CsScS$_2$(11$\bar{2}$0) surface (space group R3m, No. 160), film 17.2 angstroms in thickness by HSE06 hybrid DFT -> γ$_{surf}$ 0.3 J m⁻²
Au$_5$Ag$_2$In$_3$(001) surface (space group C2/c, No. 15), film 10.3 angstroms in thickness by HSE06 hybrid DFT -> density of electronic states g(E) within roughly 0.2 eV on either side of the Fermi level 0.264 states/eV per atom
MnFe$_5$Ni$_4$ (space group Pmmm, No. 47) by PBEsol+DMFT -> largest lasting magnetic moment of any d shell in the paramagnetic regime 2.032 μB, maximum instantaneous local moment of a d shell 2.470 μB
LaAu4ZnAl2 (space group R-3m), neutral Al-on-Au antisite (4-fold site), 32-atom cell by r2SCAN meta-GGA -> density of electronic states g(E) within roughly 0.4 eV on either side of the Fermi level 0.375 states/eV per atom
Ni7Cu3 (space group C2/m) by r2SCAN+rVV10 (remark: doubtful: it includes the strain energy of another functional's geometry) -> ΔE$_f$ 0.1 eV per atom
Tl$_5$F$_3$Br$_2$ (space group C2/m, No. 12), sulfur atom occupying a bromine lattice site, S doping level: 16.7% by HSE06 hybrid DFT (remark: doubtful: a hybrid seldom loses a moment, so this one has probably kept a false state from its start) -> calculated widest band gap in the vicinity of the Fermi level 1.832 eV, calculated E$_{gap}$ (HOMO-LUMO) 0.000 eV, net spin magnetic moment per cell 0.000 μB, largest atomic spin magnetic moment 0.000 μB
TaN (space group I4$_1$md, No. 109), neutral vacant nitrogen site, 36-atom host supercell by DD-RSH-CAM (remark: doubtful: the run may have ended in a false, metastable or unconverged electronic or spin state) -> calculated E$_{gap}$ (HOMO-LUMO) 0.000 eV, largest atomic spin magnetic moment 0.070 μB
Ca$_3$MnGa$_3$Ge$_2$ (space group P$\bar{6}$2m, No. 189) by HSE06 hybrid DFT -> calculated VBM–CBM gap 0.0 eV
TiSn$_3$S$_8$ (space group P3m1, No. 156), antimony atom occupying a sulfur lattice site (site 7 of 8), 1 out of 24 by r2SCAN+D3(BJ) -> unit cell dimension a 3.611 Å, lattice parameter c 23.93 Å, doped-site bond distance d$_{avg}$, averaged over the 3 nearest neighbours 2.891 Å, change in average atomic volume 1.437 %
Y8GaP3Se4 (space group R-3m), Cl substituting for Se (site 2 of 2), 1 in 8 by r2SCAN meta-GGA -> unit cell dimension a 8.105 Å, lattice parameter c 20.13 Å, doped-site bond distance d$_{avg}$, averaged over the 6 nearest neighbours 3.014 Å, change in average atomic volume -0.192 %
Fe2Co3Pd3 (space group P-4m2), neutral Pd vacancy (next to 4 Co, 4 Fe and 4 Pd), 32-atom cell by r2SCAN meta-GGA -> average outward displacement of the defect's nearest neighbors -0.035 Å, displacement d$_{max}$ of the most displaced host atom 0.156 Å
AgCo$_2$GaF$_8$ (space group Cmmm, No. 65), cadmium atom occupying a silver lattice site, 1 out of 4 by vdW-DF2 (remark: not the ground state) -> net spin magnetic moment per cell 23 μB, largest atomic spin magnetic moment 2.610 μB